Simulation summary

| formula | space group | case | functional | remark | result |
|---|---|---|---|---|---|
| TiSiC2 | P3m1 | +2% biaxial strain in the (0001) plane, other dimensions held | DFT (PBE) | - | ⟨d_NN⟩ 1.947 Å; shortest center-to-vertex distance in the C coordination polyhedron 1.901 Å; maximum distance from C to its first-shell neighbors 2.144 Å |
| kesterite Cu2ZnSnSe4 | I-4 | +3.38% shear strain between [110] and [001] | DFT (PBE) | - | ⟨d_NN⟩ 2.463 Å; shortest center-to-vertex distance in the Se coordination polyhedron 2.429 Å; maximum distance from Se to its first-shell neighbors 2.638 Å |
| Cl3Cr2F3 | - | isolated sheet, +1.6% uniaxial strain in its plane, at right angles to a shortest lattice vector | DFT (PBEsol) | - | ⟨d_NN⟩ 2.089 Å; distance between the outermost atomic planes 2.341 Å; shortest center-to-vertex distance in the Cr coordination polyhedron 1.960 Å; maximum distance from Cr to its first-shell neighbors 1.966 Å; resulting in-plane strain in the transverse direction -0.545 % |
| Se4SnZr | - | isolated sheet, +3% biaxial strain in its plane | DFT (PBE) | - | ⟨d_NN⟩ 2.742 Å; distance between the outermost atomic planes 3.101 Å; shortest center-to-vertex distance in the Se coordination polyhedron 2.726 Å; maximum distance from Se to its first-shell neighbors 2.843 Å |
| In2GaPSb2 | P3m1 | on the lattice of In2GaAsSb2 | DFT (PBE) | - | ⟨d_NN⟩ 2.680 Å; average of the 4 shortest interatomic distances from the P site 2.681 Å |
| GeSb2Te4 | - | isolated sheet | DFT (PBEsol) | - | ⟨d_NN⟩ 2.945 Å; distance between the outermost atomic planes 10.91 Å; a 4.184 Å; average of the 6 shortest interatomic distances from the Sb site 3.054 Å |
| NbO8V3 | Pmmm, #47 | +1.5% shear strain between [100] and [010] | DFT (PBEsol) | - | ⟨d_NN⟩ 1.932 Å; shortest center-to-vertex distance in the O coordination polyhedron 1.917 Å; maximum distance from O to its first-shell neighbors 1.979 Å |
| SnSiO4 | Cmmm | on the lattice of SnGeO4 | DFT (PBEsol) | - | ⟨d_NN⟩ 1.895 Å; average of the 6 shortest interatomic distances from the Si site 1.883 Å |
| FeO6Pb2Ta | P4/mmm, #123 | +1.8% shear strain between [110] and [001] | DFT (PBEsol) | not the ground state | ⟨d_NN⟩ 2.106 Å; shortest center-to-vertex distance in the Fe coordination polyhedron 1.974 Å; maximum distance from Fe to its first-shell neighbors 2.043 Å |
| Mo2SSe3 | Pmn21 | -2.4% biaxial strain in the (001) plane, other dimensions held | r2SCAN+D3(BJ) | - | ⟨d_NN⟩ 2.446 Å; shortest center-to-vertex distance in the S coordination polyhedron 2.384 Å; maximum distance from S to its first-shell neighbors 2.389 Å |
| Ni3Ag3Sn2 | P-4m2 | -3% biaxial strain in the (110) plane, other dimensions held | DFT (PBE) | - | ⟨d_NN⟩ 2.657 Å; shortest center-to-vertex distance in the Ag coordination polyhedron 2.658 Å; maximum distance from Ag to its first-shell neighbors 3.304 Å |
| Na4Ag4SeSTe2 | I4mm | +3.6% biaxial strain in the (001) plane, other dimensions held | r2SCAN meta-GGA | - | ⟨d_NN⟩ 2.897 Å; shortest center-to-vertex distance in the Ag coordination polyhedron 2.735 Å; maximum distance from Ag to its first-shell neighbors 3.275 Å |